First-principles data

At the RPBE//r²SCAN+rVV10 level, the etch step (*O)SiF3 + HF(g) + NH3(g) → *OH + NH3(g) + SiF4(g) (HF breaking the last Si-O back bond, with NH3 as the proton's relay; once the site has reacted with 2 HF) on α-cristobalite SiO2(101) with 4.9 NH2 per nm² (1.63 nm² cell) (remark: not checked against measurements; a better way to the gas may need less; the surface is metastable, as it has a lower form) shows a total desorption energy of the two gaseous products of 0.16 eV. At the LC-ωPBE-D3(BJ)/SMD//B3LYP-D4 level, the reaction of HF with Si(OH)3(SiF3) in water to give SiHF3 and SiF(OH)3 (purely implicit solvation in pure water, undissociated molecules at 1 M) (remark: checked against only a few measurements; the continuum hydrates HF too weakly) shows a ΔG of reaction (25 °C) of -158.1 kJ/mol. At the transition-state theory on HSE06-D3(BJ)//r²SCAN+rVV10 level, the reaction N-SiHCl2* + NH2 → N-SiCl2* + NH3 (hydrogen abstraction by a radical; following N-H* + SiHCl3 → N-SiHCl2* + HCl; the grafted Si is bonded to one NH of the surface) on β-Si3N4(0001) functionalized with 6.0 NH2 and 6.0 NH per square nanometer (simulation cell of area 1.50 nm²) (remark: not checked against measurements) shows a log_10 r for barrier crossing from the gas phase (r in s⁻¹ per unoccupied site, p = 1 Torr, T = 100 °C) of 4.5, a log_10 r for barrier crossing from the gas phase (r in s⁻¹ per unoccupied site, p = 1 Torr, T = 200 °C) of 4.3, a log_10 r for barrier crossing from the gas phase (r in s⁻¹ per unoccupied site, p = 1 Torr, T = 300 °C) of 4.1, a log_10 r for barrier crossing from the gas phase (r in s⁻¹ per unoccupied site, p = 1 Torr, T = 400 °C) of 4.1, a log10 k for the surface reaction of the adsorbed reactant (k in s⁻¹, 100 °C) of 10.6 and a log10 k for the surface reaction of the adsorbed reactant (k in s⁻¹, 200 °C) of 10.8. According to r2SCAN meta-GGA, an O atom (bonded to 3 Ga; 3.36 Å from the defect) at an O vacancy (charge 0; the missing O was bonded to 1 In and 2 Ga; nearest metals In at 1.8 Å, Ga at 1.8 Å, Ga at 3.0 Å, Ga at 3.1 Å and Ga at 3.5 Å) in a-In-Ga-O (cation ratio In:Ga = 1:5) (remark: such values missed their lab check; a learned potential made the glass) has a C_Q(¹⁷O) of 5.93 MHz and an EFG asymmetry parameter η of 0.60. According to r²SCAN+rVV10, the ligand transfer F* + Si(CH3)3(OCH3) → OCH3* + SiF(CH3)3, which hands OCH3 to a top Al atom (originally bonded to 3 O and 3 F) on F-terminated α-Al2O3(0001) (15.3 F/nm²) (cell area 1.37 nm²) (remark: a surface atom is also pulled from its site; the product has a lower form) has a length of the newly formed O-Al bond in the product of 1.64 Å. At the HSE06 ΔSCF on r²SCAN+rVV10 geometries level, a surface Hf atom (bonded to 4 O and 2 F, and to O of the adsorbate; 1.1 Å below the adsorbate-free surface's top heavy atom) beside adsorbed atomic O on fluorine-terminated m-HfO2(001) with a bridging F density of 7.6 nm⁻² (areal coverage of 0.95 per square nanometer) (remark: its lab check passed, but had no case like this; one of several forms of this termination; the surface is metastable, as it has a lower form; less sure for a transition metal in a compound) shows a Hf 4f7/2 relative binding energy (substrate line set to zero) of 0.53 eV. At the r²SCAN+rVV10 on rescaled rev-vdW-DF2 geometries level, diffusion of N toward the bulk at the Si/Ti-terminated Ti5Si3(0001) surface (2.1 N atoms/nm², from the lowest-energy site within 2.15 Å below the surface to the lowest-energy site at a depth of 2.15–4.3 Å) (remark: not checked against measurements; the slab may have a lower magnetic state) shows a ZPE-uncorrected overall barrier of 3.59 eV. According to r²SCAN + T-matrix and Boltzmann transport, iron in an interstitial position (Fe_i) in zinc monoxide (orientation-averaged, defect charge +2, spin moment 4 μB, concentration 1·10²⁰ cm⁻³, neglecting scattering by free electrons and holes) (remark: this method missed its lab check on dopants that give free carriers; the defect's scattering is probably a little low; leaves out scattering by the defect's spin or reorientation) has a lattice thermal conductivity κL at room temperature for a boundary mean free path of 20 nm of 8.08 W m-1 K-1, a lattice thermal conductivity κL at room temperature for a boundary mean free path of 100 nm of 13.3 W m-1 K-1 and a lattice thermal conductivity κL at room temperature for a boundary mean free path of 1000 nm of 19.3 W m-1 K-1. According to HSE06 ΔSCF, a Zn atom (bonded to 4 O at 1.92 to 2.20 Å; 2.9 Å from the defect's centre; 1.8 Å into the amorphous In3GaZn2O8 from the interface) at an In vacancy with added H (charge 0; 1.7 Å into the amorphous In3GaZn2O8 from the interface) in a stack of a-Al2O3/a-In3GaZn2O8 stack (remark: atoms' shifts narrowly missed their lab check; one small model of the interface) has a Zn 2p CLS vs. mean BE inside defect-free a-In3GaZn2O8 of 0.18 eV. At the r²SCAN ΔSCF on r²SCAN+rVV10 geometries level, a C atom (bonded to O and 2 C, and to Ru of the surface; one of 2 alike) of intact adsorbed acetylacetone (enol) on bare Ru(0001) (coverage 0.99 per nm²) (remark: not checked against measurements) shows a core-level C 1s binding-energy shift (relative to C bonded to O and 2 C in gaseous Hacac, C-O 1.25 Å, C-C 1.43 to 1.50 Å, after adding the adsorbate-free surface's work function) of -1.83 eV, an initial-state part of the C 1s shift (relative to C bonded to O and 2 C in gaseous Hacac, C-O 1.25 Å, C-C 1.43 to 1.50 Å, after adding the adsorbate-free surface's work function) of 1.42 eV and a final-state (screening) part of the C 1s shift (relative to C bonded to O and 2 C in gaseous Hacac, C-O 1.25 Å, C-C 1.43 to 1.50 Å, after adding the adsorbate-free surface's work function) of -3.25 eV. At the r2SCAN meta-GGA level, beryllium (space group P63/mmc, #194) (shear plane (10-10), shear direction [-12-10], remaining stresses zero) shows a volume strain εV under 1.4% applied shear strain of 0.0 %, a volume strain εV under 3.5% applied shear strain of 0.1 %, a volume strain εV under 7% applied shear strain of 0.2 %, a volume strain εV under 10.5% applied shear strain of 0.4 %, a volume strain εV under 12.2% applied shear strain of 0.4 % and a volume strain εV under 14% applied shear strain of 0.5 %. According to r2SCAN meta-GGA, a-InGaZnO (In:Ga:Zn = 1:4:1) with one O atom replaced by F (O site, pre-defect bonds 1.81/1.91 Å to Ga and 2.12 Å to In, EF = EC, vs. ½F2 and ½O2) (remark: a learned potential made the glass; not checked against measurements; one site in one model) has a defect formation energy, q = +1 of -1.21 eV. According to r²SCAN+rVV10//rev-vdW-DF2, the Rh(100) surface reaction Rh(cod)* + O* → Rh* + cyclo[CH(O)CH2CH2CHCHCH2CH2CH]* (cod: 1,5-cyclooctadiene) (remark: the same calculation in rev-vdW-DF2 missed its lab check; the saddle is only one stage's, and another may be higher; DFT didn't follow the whole path) has an activation barrier with respect to the separately adsorbed reactants of 1.97 eV. At the HISS level, interstitial O in amorphous InGaZnO4 of low density (5.53 g/cm³) (at a site where it rests at charge 0 as a peroxide ion, with O bonded to Zn at 1.89 Å, In at 2.10 Å, and O bonded to Ga at 1.88 Å, Zn at 2.13 Å) (remark: a learned potential made the glass; not checked against measurements, and a related check on crystals missed; a single hole may be bound too weakly; one site in one model) shows a correlation energy U of -0.94 eV. At the ωB97M-V/SMD//B3LYP-D4 level, the wet-etch scission of the Si-Si bond of the phosphorus-doped silicon model cluster Si(OH)3-SiH2PH2 by HF2⁻ (associative attack at 1 molar etchant, with 3 more water molecules included explicitly) (remark: this method missed its lab check) shows a gas-phase ΔEel part of the activation Gibbs energy at 25 °C of -131.9 kJ/mol, an implicit solvation term in ΔG‡ (25 °C) of 114.9 kJ/mol, a vibrational zero-point term in the activation Gibbs energy at T = 25 °C of 13.1 kJ/mol, a thermal enthalpy contribution to the Gibbs free energy of activation at 25 °C of -2.8 kJ/mol and a −TΔS contribution to ΔG‡ at 25 °C of 60.0 kJ/mol. At the RPBE on rescaled rev-vdW-DF2 geometries level, a subsurface O interstitial in NiSi(010) (Ni/Si termination) (b shortest, c longest (b < a < c), O layer of 10.4 nm⁻², 6 per cell, least tightly bound atom in the most stable site between 2.15 and 4.3 Å below the surface, with the others still on the surface) (remark: the same calculation in rev-vdW-DF2 missed its lab check on pure metals) shows an energy relative to adsorbed O of 3.15 eV.